strontium tantalum gallium silicate [P321] by HSE06 -> theoretical smallest direct band-gap energy E_g,dir 5.90 eV, density ρ 5.08 g/cm^3, energy above the lowest-energy combination of other phases -14 meV atom⁻¹ [measured: density = 5.12 g/cm³ (langasite type, single crystal, 298 K)]
Bi2Sr2O7 [Imma] by HSE06 -> theoretical smallest direct band-gap energy E_g,dir 1.80 eV
Cu2B2O3I2 [C2] by HSE06 -> theoretical smallest direct band-gap energy E_g,dir 3.16 eV, theoretical band-gap energy (incl. SOC) 3.02 eV
MoPtMgO6 [P312] by HSE06 -> theoretical smallest direct band-gap energy E_g,dir 2.67 eV
InNiLa3S7 [P63] by HSE06 -> theoretical smallest direct band-gap energy E_g,dir 3.03 eV
B1 lead(II) telluride by HSE06 -> theoretical smallest direct band-gap energy E_g,dir 1.20 eV, theoretical band-gap energy (incl. SOC) 0.25 eV [measured: smallest direct gap = 0.32 eV (rocksalt, 300 K), band gap = 0.31 eV (direct)]
NiCu2O4 [C2/c] by r2SCAN+U+rVV10 -> theoretical smallest direct band-gap energy E_g,dir 0.59 eV
Zn2CdO3 [Cmc21] by HSE06 -> theoretical smallest direct band-gap energy E_g,dir 1.88 eV, theoretical band-gap energy (incl. SOC) 1.86 eV
Tb4O6Cl2 [C2/m] by HSE06 (remark: 4f levels left out) -> theoretical smallest direct band-gap energy E_g,dir 5.78 eV, theoretical band-gap energy (incl. SOC) 5.50 eV
Bi2Si4O11 [P42/m] by HSE06 -> theoretical smallest direct band-gap energy E_g,dir 5.77 eV
ReMo2Ti2ScCu12Cs6Te8Se12S4 [Pm] by HSE06 -> theoretical smallest direct band-gap energy E_g,dir 0.58 eV, theoretical band-gap energy (incl. SOC) 0.48 eV
ZrGaBa2O5F [P4mm] by HSE06 -> theoretical smallest direct band-gap energy E_g,dir 4.57 eV, density ρ 6.38 g/cm^3, energy above the lowest-energy combination of other phases 116 meV atom⁻¹
Bi2Sr9Te6 [P21/c] by HSE06 -> theoretical smallest direct band-gap energy E_g,dir 1.55 eV
MgCuLiSiS4 [I-4] by HSE06 -> theoretical smallest direct band-gap energy E_g,dir 3.71 eV
CuLuO2 [R-3m] by HSE06 -> theoretical smallest direct band-gap energy E_g,dir 4.08 eV, theoretical band-gap energy (incl. SOC) 3.90 eV
AlNdCaO4 [P4/nmm] by HSE06 (remark: 4f levels left out) -> theoretical smallest direct band-gap energy E_g,dir 4.87 eV, theoretical band-gap energy (incl. SOC) 4.46 eV
Al2GeTe [I-42d] by r2SCAN+rVV10 -> theoretical smallest direct band-gap energy E_g,dir 1.30 eV
Mg2Ta2W3N8 [Cmcm] by r²SCAN -> theoretical smallest direct band-gap energy E_g,dir 0.55 eV
Rb2MgSnSe4 [I-42m] by HSE06 -> theoretical smallest direct band-gap energy E_g,dir 2.95 eV
ordered Ba0.5Sr0.5CN2 [P4/nbm] by HSE06 -> theoretical smallest direct band-gap energy E_g,dir 3.98 eV, theoretical band-gap energy (incl. SOC) 3.99 eV
W2Rb6O9 [I4/m] by HSE06 -> theoretical smallest direct band-gap energy E_g,dir 2.95 eV
orthorhombic TcSrO3 by HSE06 -> theoretical smallest direct band-gap energy E_g,dir 2.71 eV
RhCsTe2 [R-3m] by r2SCAN+rVV10 -> theoretical smallest direct band-gap energy E_g,dir 0.86 eV
AlCa2PCl4 [P-3m1] by HSE06 -> theoretical smallest direct band-gap energy E_g,dir 3.33 eV
In9RbAs8Te2 [P-4m2] by HSE06 -> theoretical smallest direct band-gap energy E_g,dir 0.50 eV
stannite-type InZn2CuSe4 by HSE06 -> theoretical smallest direct band-gap energy E_g,dir 1.44 eV, theoretical band-gap energy (incl. SOC) 1.34 eV, density ρ 5.40 g/cm^3, energy above the lowest-energy combination of other phases 4 meV atom⁻¹
Bi2Ca4S7 [R-3m] by HSE06+D3 -> theoretical smallest direct band-gap energy E_g,dir 1.94 eV, theoretical band-gap energy (incl. SOC) 1.19 eV, density ρ 4.43 g/cm^3, energy above the lowest-energy combination of other phases 28 meV atom⁻¹
Zn2Mg4As2Te3 [P63/mmc] by HSE06 -> theoretical smallest direct band-gap energy E_g,dir 1.68 eV
Tl2ZnSnS4 [I-42m] by HSE06 -> theoretical smallest direct band-gap energy E_g,dir 1.36 eV
LiMg7Sn3VO16 [P2] by HSE06 -> theoretical smallest direct band-gap energy E_g,dir 3.52 eV
V2Al2O7 [C2/c] by HSE06 -> theoretical smallest direct band-gap energy E_g,dir 2.66 eV, density ρ 3.54 g/cm^3, energy above the lowest-energy combination of other phases 65 meV atom⁻¹
Al2Sc2Si2C5 [R-3m] by HSE06 -> theoretical smallest direct band-gap energy E_g,dir 1.18 eV